Computed values

At the r²SCAN+D3(BJ) level, a 2D form of Cu₂TeBr₆ [#148] (number of layers: 1) shows a calculated E_g (direct) of 1.438 eV. At the HSE level, KPdH [#63] shows a calculated E_g (direct) of 1.907 eV. At the r²SCAN level, a neutral C vacancy (V_C) in Nb₄InGaC₂ [#187] (cell size N_atoms = 32) shows a D(E) averaged from about 0.4 eV below to about 0.4 eV above E_F of 0.465 states/eV per atom. At the TPSS level, B substituting for Ge (site 2 of 2) in SiGe2N4 [P21/m] (1 in 8) (remark: doubtful: the moment doesn't fit the electron count, so bands are partly filled on this k-mesh) shows a net magnetic moment of the simulation cell (spin only) of 0.557 μB and a largest on-site spin moment of 0.233 μB. At the r²SCAN level, Mg₂AgInSe₄ [#121] shows a bulk modulus of 51 GPa. According to GGA-PBEsol, Al₅P₂Sb₃ [#160] has a lowest zone-center optical phonon frequency (negative if imaginary) of 39.72 cm-1. At the r²SCAN level, Sr₂Zn₆Ga₃ [#189] shows a calculated band gap E_g of 0.00 eV. According to M06-SX, a neutral As-on-Ga antisite (As_Ga) (next to 4 P) in Ga₆P₄SbAs [#21] (cell size N_atoms = 48) has a calculated largest eigenvalue gap in the neighborhood of the Fermi level of 0.993 eV and a calculated occupied-unoccupied gap of 0.993 eV. At the r²SCAN level, Ir-site Ta (Ta_Ir) in CoSb2-type IrN₂ (substituted fraction x = 1/12) (remark: doubtful) shows a ΔE_sub of -2.14 eV. At the DFT-LDA level, a (1 0 1) slab of Pt₂Ni₅ [#139] (thickness t = 7.9 Å) (remark: doubtful: it includes the strain energy of another functional's geometry) shows a surface energy of 2.91 J m-2. At the HSEsol level, Si-site F (F_Si) (site 1 of 3) in orthorhombic BaSi₂ (3.12% F substitution) (remark: doubtful: the result may have an error that comes from the set-up or the analysis) shows a largest on-site spin moment of 0.110 μB. According to v2-sregTM, Ti-site Y (Y_Ti) in γ-TiAl (substituted fraction x = 1/16) has a D(E) averaged from about 0.4 eV below to about 0.4 eV above E_F of 0.879 states/eV per atom. According to PET-OMAD-S (machine-learned potential), a neutral Ir vacancy (V_Ir) (11-fold site) in ZrIr [#11] (in the iridium-rich limit, using a cell of 32 atoms) has an E_f of 2.39 eV. At the r²SCAN+D3(BJ) level, Al₄Se₃S₃ [#8] shows a conduction-band effective mass of 0.54 m_e. According to vdW-DF2, a thin (100)-oriented layer of Y₂Pd₂In (≈8 Å thick, Pd → Cu substitution at the outermost Pd sites) has a calculated band gap E_g of 0.00 eV. At the MACE-MPA-0 (machine-learned potential) level, a neutral Pt-on-S antisite (Pt_S) (site 2 of 8) in PtTiNb₂S₈ [#156] (36-atom supercell, elemental reference states) (remark: doubtful: it includes the strain energy of another functional's geometry) shows an E_f of 1.63 eV. According to TM, a (1 1 0) slab of CuAuSn [#216] (thickness t = 8.6 Å) (remark: doubtful: it includes the strain energy of another functional's geometry) has a surface energy of 1.05 J m-2. At the HSE level, Mg₆S₅Se [#21] shows a unit cell dimension a of 5.714 Å, a unit cell dimension b of 17.11 Å, a lattice constant c of 5.712 Å, a density ρ of 2.289 g/cm3, a mean distance to the closest neighbouring atom of 2.463 Å and a mean bond length at the Se site for 4-fold coordination of 2.550 Å. At the GGA-PBEsol level, BaCd [#51] shows an atomic volume of 35.7 Å³/atom. At the r²SCAN+D3(BJ) level, LiH₂N [#15] shows a conduction-band effective mass of 0.54 m_e. At the HISS level, a neutral S vacancy (Vac_S) (next to 1 Mo and 2 Nb) in Nb₂MoVS₈ [#25] (cell size N_atoms = 24) shows a net magnetic moment of the simulation cell (spin only) of 5.986 μB and a largest on-site spin moment of 1.604 μB. According to GGA-PBEsol, TaW₂B₄ [#71] has a lowest zone-center optical phonon frequency (negative if imaginary) of 131.2 cm-1. According to GGA-PBEsol, FeCo2NiB4 [Pm] has a D(E) averaged from about 0.4 eV below to about 0.4 eV above E_F of 0.372 states/eV per atom. According to DFT-LDA, a (0 0 1) slab of MnP-type RhSb (thickness t = 6.3 Å) (remark: doubtful: it includes the strain energy of another functional's geometry) has a surface energy of 1.18 J m-2.